DFT results

- wurtzite InP in P63mc, +1.5% uniaxial strain along [0001]: GGA-PBE mean lateral strain ε_lat -0.302 %